crystal	space group	case	theory	remark	result
Na3SbO3	I-43m	neutral Li at an interstitial site (Li_i), 28-atom supercell, referenced to the pure elements	DFT (PBEsol)	-	formation energy E_f 0.83 eV
Sc6GaAlC2	P4/mmm	-	DFT (PBEsol)	-	a-axis lattice constant 4.453 Å; unit-cell edge length c 8.908 Å
Co2ZrSi2(100) surface	I4/mmm	3.7 Å slab	DFT (PBEsol)	-	work function φ 4.68 eV
MgZnGeO4	Imma	-	DFT (PBEsol)	-	mean atomic volume 10.6 A^3/atom
CdZnTeSe	R3m	-	DFT-LDA	-	mean atomic volume 27.8 A^3/atom
Ga3AlGeO8	Cm	-	DFT (PBEsol)	-	a-axis lattice constant 12.15 Å; unit cell dimension b 2.998 Å; unit-cell edge length c 9.353 Å
In4Al3GaO12	R3	-	MACE-MPA-0 (machine-learned potential)	-	bulk modulus K 183 GPa
Sc3In2N5(010) surface	Immm	6.8 Å slab	r2SCAN meta-GGA	-	surface energy per unit area 1.16 J/m2
In2SeS	P6_3mc	atomically thin sheet, 3L	PBE+D3(BJ)	doubtful	IP 5.50 eV
CuGaAsCl(010) surface	Cc	11.8 Å slab	DFT (PBE)	-	IP 4.76 eV
TaGe2(0001) surface	P6_222	17.9 Å slab	DFT (PBEsol)	-	surface energy per unit area 1.98 J/m2
InAl3N4	Cm	-	DFT (PBEsol)	-	a-axis lattice constant 11.78 Å; unit cell dimension b 3.206 Å; unit-cell edge length c 5.574 Å
HfTiO4(100) surface	C2/m	15.0 Å slab	DFT (PBE)	doubtful: it includes the strain energy of another functional's geometry	surface energy per unit area 1.13 J/m2
In6Al	C2/m	-	DFT (PBE)	-	shortest interatomic distance 3.084 Å
Zr2Mo2S7Br	Pm	dopants close together	revPBE	doubtful: it includes the strain energy of another functional's geometry	E_int of the pair (< 0 for attraction) 0.084 eV
Al4SbAs3	P-43m	-	rSCAN	-	mean atomic volume 24.4 A^3/atom